DFT results

r2SCAN gives interstitial S impurity at the asymmetric Σ75 grain boundary (3 -4 0)/(2 -11 10) of bcc Mo, misorientation angle 52.2° (site 1 of 93, sorted from most to least stable with an ML potential, 0.67 solute atoms nm⁻²) a shortest S-Mo distance of 2.33 Å, a Bader charge of the S solute of -1.17 e and a Voronoi volume of the S solute of 14.2 Å³.